* GaLa4Sb [C2/c, No. 15]: mBEEF density of states within about 0.4 eV of the Fermi level 1.039 states/eV per atom
* CoOs3Ga [Cm]: DFT (PBEsol) density of states within about 0.4 eV of the Fermi level 1.030 states/eV per atom, energy of mixing from Os4Ga and Co4Ga in the I4/m structure -4.200 meV/atom
* Mg14InBi [P-6m2], neutral Mg vacancy (next to 12 Mg), 48-atom cell: DFT (PBEsol) (remark: doubtful) density of states within about 0.4 eV of the Fermi level 0.413 states/eV per atom
* Hf2Te6Ti [P-3m1, No. 164], neutral vacant Ti site, supercell size: 36 atoms: optPBE-vdW (remark: doubtful: the average over energy may be far from the value at the Fermi level itself, and can even change the other way) density of states within about 0.4 eV of the Fermi level 0.357 states/eV per atom
* Mg2Pt9Sb [P4/mmm, No. 123]: hybrid DFT (HSE06) density of states within about 0.4 eV of the Fermi level 0.471 states/eV per atom
* LaFeCN [P4/nmm], Ga substituting for Fe, 1 in 8: DFT (r2SCAN) density of states within about 0.4 eV of the Fermi level 0.309 states/eV per atom, spin polarisation near the Fermi level 21.42 %, net spin moment of the cell 13.35 μB, largest spin moment on one atom 2.275 μB
* C4Mo3NbTi4 [R3m, No. 160], neutral H in an interstitial position, supercell size: 24 atoms: DFT-LDA density of states within about 0.4 eV of the Fermi level 0.769 states/eV per atom
* LaZn2In [Pmma], Ge substituting for In, 1 in 8: hybrid DFT (HSE06) density of states within about 0.4 eV of the Fermi level 0.368 states/eV per atom
* CaIn2LaNi4 [Pmm2, No. 25]: DFT (PBEsol) density of states within about 0.4 eV of the Fermi level 0.742 states/eV per atom
* BaLa5S8 [I-4, No. 82]: hybrid DFT (HSE06) density of states within about 0.4 eV of the Fermi level 0.497 states/eV per atom
* Sc4PAsSb2 [P2/m], Sn substituting for As, 1 in 4: r2SCAN+SOC density of states within about 0.4 eV of the Fermi level 0.222 states/eV per atom
* AlAu2Ca [Pnma, No. 62]: HISS density of states within about 0.4 eV of the Fermi level 0.262 states/eV per atom
* Ca2Cu3InGa4 [P-4m2], neutral In-on-Ca antisite, 30-atom cell: hybrid DFT (HSE06) density of states within about 0.4 eV of the Fermi level 0.337 states/eV per atom
* Au3Cr [I4/mmm, No. 139], neutral Cr interstitial, supercell size: 32 atoms: N12 (remark: doubtful) density of states within about 0.4 eV of the Fermi level 0.444 states/eV per atom, spin polarisation near the Fermi level 1.98 %, net spin moment of the cell 3.772 μB, largest spin moment on one atom 3.565 μB
* ordered VSnS0.5Se3.5 [Cm, No. 8], Se-site P (site 5 of 7), 14.3% P doping: HSE06+D3(BJ) (remark: doubtful: this method may have relaxed the cell to another structure than the given one) density of states within about 0.4 eV of the Fermi level 0.137 states/eV per atom, spin polarisation near the Fermi level 54.30 %, net spin moment of the cell 4.819 μB, largest spin moment on one atom 2.453 μB
* CN3Ti6V2 [Cm, No. 8]: hybrid DFT (HSE06) density of states within about 0.4 eV of the Fermi level 0.442 states/eV per atom